Simulation summary

compound; symmetry; case; functional; remark; result
Mg2NiAg; Fm-3m; Au substituting for Ag, 1 in 8; HSE; -; N(E) within ~0.4 eV of EF 0.322 states/eV per atom
BaCu₂Al; -; (101̄0) surface slab, around 7 Å in thickness, indices relative to the ordered structure's axes, outermost Cu exchanged for Co; LDA; -; theoretical band-gap energy 0.0 eV
Ag₄Hf₂S₄TeSe; Cm, monoclinic; -; HSE; -; V/N 24 Å^3/atom
RbLi2BiCl6; R-3; (11-20) surface, 9.9 Å film; HISS; doubtful: it includes the strain energy of another functional's geometry; surface energy 0.2 J/m2
YbMnSb2; P4/nmm; Pb substituting for Sb (8-fold site), 1 in 16; MS1; doubtful: it includes the strain energy of another functional's geometry; substitutional energy 0.5 eV
Sn₂HfF₈; C2/m, monoclinic; atomically thin sheet, 2L; rVV10; -; ionization potential (IP) 6.6 eV
BaCuAsS4; I-4; neutral As vacancy, 28-atom cell; SCAN+rVV10; -; "total spin moment ms of the cell 0.999 Bohr magnetons; maximum site-projected spin moment 0.261 Bohr magnetons"
Ta5W4Pd; P4/mmm; neutral W vacancy (8-fold site), 40-atom cell; GGA-PBEsol; -; N(E) within ~0.4 eV of EF 0.832 states/eV per atom
Ta₂NbRu₃; P4/mmm, tetragonal; point defect Sn(Nb), on 1 of 4 sublattice sites; r²SCAN; -; N(E) within ~0.4 eV of EF 0.855 states/eV per atom
anti-CdI2-type Ti₂O; -; -; GGA-PBEsol; -; N(E) within ~0.4 eV of EF 0.431 states/eV per atom
Mg₄La₂RhAg; Amm2, orthorhombic; point defect V(Mg)⁰ (next to 2 Ag, 5 La, 4 Mg and 1 Rh), cell size N_atoms = 32; GGA-PBEsol; -; N(E) within ~0.4 eV of EF 0.655 states/eV per atom
Ta₅VPt₂; P4̄m2, tetragonal; point defect Cu(Pt), on 1 of 8 sublattice sites; r²SCAN; -; "N(E) within ~0.4 eV of EF 0.827 states/eV per atom; spin polarization near EF 12.14 %; total spin moment ms of the cell 4.165 Bohr magnetons; maximum site-projected spin moment 1.170 Bohr magnetons"